Calculated properties

| compound | space group | case | theory | remark | result |
|---|---|---|---|---|---|
| OH⁻ attack on the Si-Si bond of Si(OH)$_{3}$-SiH$_{2}$BH$_{3}$⁻ in water (cluster model of B-doped silicon) | - | 3 additional explicit water molecules, 1 M etchant, associative mechanism | ωB97M-V/C-PCM//B3LYP-D4 | this method missed its lab check; the change with temperature is unreliable; continuum solvation is poor at so high a charge | log10 of the Eyring rate per bond in s⁻¹ (80 °C, 1 mol/L of etchant) 0.6 |
| amorphous 2:3:1 indium-gallium-zinc oxide | - | In atom (bonded to 5 O; 2.74 Å from the defect) at an O vacancy holding two H (charge +2; as one H on metal and a hydroxyl; the missing O was bonded to 2 In and 2 Ga; nearest metals Ga at 1.9 Å, Ga at 2.4 Å, In at 2.5 Å, In at 3.0 Å and In at 3.4 Å) | LAK on r2SCAN geometries | such values missed their lab check, which had only other elements; a learned potential made the glass | quadrupole coupling C_Q of ¹¹⁵In 223 MHz |
| amorphous In-Ga-Zn oxide (In:Ga:Zn = 2:1:1) | - | In atom (bonded to 5 O; 2.60 Å from the defect) at interstitial H (charge -1; as H on metal; nearest metals Ga at 1.6 Å, In at 2.6 Å, Ga at 2.7 Å, Zn at 2.7 Å and Ga at 2.8 Å) | HSE06 on r2SCAN geometries | such values missed their lab check, which had only other elements; a learned potential made the glass; usually not the lowest form at this charge | quadrupole coupling C_Q of ¹¹⁵In -283 MHz |
| wurtzite gallium nitride | #186 | substitutional Sc impurity at the Ga site paired with a substitutional Fe impurity at the Ga site, charge +1, spin 2, about C1 symmetry, nucleus: Ga with 4 N at 1.93 to 1.99 Å, 3.19 Å from the atom with the most spin | DD-PBE0 on HSE06 geometries | the isotropic part lacks core polarization | isotropic ⁶⁹Ga hyperfine coupling a 15.7 MHz; axial ⁶⁹Ga hyperfine coupling b (A∥ = a + 2b) 1.52 MHz |
| amorphous Ga-Zn-O with Ga:Zn = 1:1 | - | O atom (bonded to 2 Ga and 2 Zn; to 2 Ga and 1 Zn without the defect; 2.49 Å from the defect) at an O vacancy holding one H (charge -1; as H on metal; the missing O was bonded to 2 Ga and 1 Zn; nearest metals Zn at 1.7 Å, Ga at 1.9 Å, Zn at 2.5 Å, Zn at 3.0 Å and Ga at 3.1 Å) | LAK on r2SCAN geometries | such values missed their lab check; a learned potential made the glass; metals trap two of the electrons; includes a lasting rearrangement of the glass | quadrupole coupling C_Q of ¹⁷O 1.66 MHz |
| wurtzite aluminum nitride | #186 | substitutional Ge impurity at the Al site paired with a substitutional Ca impurity at the Al site, charge -1, spin 1/2, about C1 symmetry, nucleus: Ge with 4 N at 1.88 to 2.01 Å, part of the defect and with the most spin | r2SCAN on HSE06 geometries | this charge is never the stable one; the isotropic part lacks core polarization | isotropic ⁷³Ge hyperfine coupling a -476 MHz; axial ⁷³Ge hyperfine coupling b (A∥ = a + 2b) -10.0 MHz |
| N$_{2}$O* → NO* + N* on Mo(110) precovered with 1.8 CH$_{2}$CHCHCH$_{2}$/nm² | - | lateral cell area: 1.12 nm² | harmonic transition-state theory on r2SCAN+rVV10//rev-vdW-DF2 | the same calculation in rev-vdW-DF2 missed its lab check on clean surfaces' barriers; the layer rearranges into a higher form than its reference, and a lower one may exist; an adsorbed state may be short-lived; it may split as it lands; the layer has a lower arrangement that the search missed | log10 of the forward rate constant in s⁻¹ (200 °C) 8.1; log10 of the forward rate constant in s⁻¹ (300 °C) 9.0; log10 of the forward rate constant in s⁻¹ (400 °C) 9.6 |
| Ti substituting for Ni at the Σ5 (210)[001] symmetric tilt grain boundary in fluorite NiSi2 | - | one solute atom per 1.30 nm² | DFT (r2SCAN) | not checked against measurements; the cut leaves faces that lie above the crystal's plain ones | Rice-Wang change in the work of separation per solute atom (negative if embrittling) (solute at its most stable site on either fracture surface) -0.05 eV; change in the work of separation per area (solute at its most stable site on either fracture surface) -0.01 J/m²; free-surface segregation energy from its most stable form, off the lattice sites beside an empty Ni site, in bulk NiSi2 (negative if bound) (solute at its most stable site on either fracture surface) -2.10 eV |
| single N atom inserted into amorphous TiN | - | in one simulation cell, at the energetically most favorable site, 1.89, 1.96, 1.98 and 1.98 Å from neighboring Ti atoms | DFT (r2SCAN) | a learned potential made the glass | Bader charge of N -1.54 e; rough partial volume of N 3.1 Å³; largest displacement of a host atom (one of N) 0.53 Å |
| α-cristobalite SiO$_{2}$(101) slab terminated by 4.9 single Si–OH groups per nm² of surface | - | etch step (*O)3SiBr + HCl(g) → (*O)2SiBrCl + *OH (HCl breaking the Si-O back bond), 1.63 nm² slab model | RPBE//r2SCAN+rVV10 | not checked against measurements | adsorption energy before reaction (negative if bound) -0.13 eV |
| transition state of the gas-phase protolysis Ni(CH2CHCH2)Cp + (CH3)2NNH2 → Ni(CH3N(CH3)NH)Cp + CH3CHCH2 | - | singlet PES | ωB97X-D3(BJ) | - | H-C distance (forming bond) 1.34 Å; H-C Mayer bond order (forming bond) 0.60 |
| bare Pt(111) | - | ordered monolayer of the sulfonic acid C8H18O3S (R-SO3H → RSO3* + ½ H2, R = octyl), 5 molecules per nm², 1 per cell | rev-vdW-DF2 | not checked against measurements; includes a rearrangement of the surface | reaction energy per molecule (from the uncoated surface and the gas, negative if favourable) -0.98 eV; reaction energy per area (from the uncoated surface and the gas, negative if favourable) -4.9 eV/nm² |
| HfZrO4 | Pc | Sr on Hf's site next to a vacancy of O, polar orthorhombic phase, Hf and Zr in alternate (001) planes, charge +1, spin 1/2, on the O site with 2 Hf and 1 Zr at a mean 2.11 Å, about C1 symmetry, nucleus: Zr with 7 O at 2.06 to 2.29 Å, 2.09 Å from the atom with the most spin | DD-PBE0 on HSE06 geometries | this charge is never the stable one; the isotropic part lacks core polarization | axial ⁹¹Zr hyperfine coupling b (A∥ = a + 2b) 0.49 MHz |
| Cl/Ge(001)-(2×1) | - | reaction BH3(g) + Cl* → BH2* + HCl(g) (exchange with a surface group; the two bonds swap partners) at a surface Sn atom next to Ge, lateral cell area of 2.56 nm² | rev-vdW-DF2//r2SCAN+rVV10 | not checked against measurements; the saddle covers only part of the step | activation barrier (from the adsorbed state) 0.69 eV; transition-state energy (relative to the separated reactants) 0.24 eV; overall barrier (largest rise from any state to a later one, desorption included) 0.69 eV |
| Mg/Ni(100), single adatom at a close-packed step | - | - | transition-state theory on r2SCAN+rVV10 with RPBE's prefactor | this method missed its lab check on barriers | rate per path of descending the step by a hop (25 °C) 0.41 s⁻¹; rate per path of descending the step by a hop (100 °C) 180 s⁻¹; rate per path of descending the step by a hop (250 °C) 180000 s⁻¹; rate per path of descending the step by a hop (400 °C) 8.2e+06 s⁻¹ |
| short-circuited NbN(111)/Al$_{0.86}$Sc$_{0.14}$N(0001)/NbN(111) capacitor with a wurtzite film and N-terminated electrodes | - | thickness: 8 cation planes, alloy ordering: zigzag chains of the minority cation, electrodes: B1 NbN strained to the film, domain state: single | r2SCAN+rVV10 | this method missed its lab check; an electrode reconstructed; an interface reacted; includes any change in the interface's bonding | change in the electron barrier on polarization switching (pointing away from the electrode minus toward it) 0.58 eV; effective screening length 0.022 Å |